Computed values

compound; space group; theory; result
Ti2GaAl4Si(110) surface; Cmmm; PBEsol; surface energy σ 1.58 J/m^2
Tl2Ti2O5; C2/m; the study of doping limits (r²SCAN, against HSE06's band edges); upper limit of the Fermi level under n-type doping, measured down from the CBM 0.66 eV